Computed values

Within r2SCAN+rVV10, the ligand transfer Cl* + Hacac → acac* + HCl, which hands acac to a top Zn atom (originally bonded to 4 Cl) on δ-ZnCl2(100) surface (surface unit cell of 1.82 nm²) (remark: the product has a lower form) is found to have a length of the newly formed O-Zn bond in the product of 1.98 angstrom.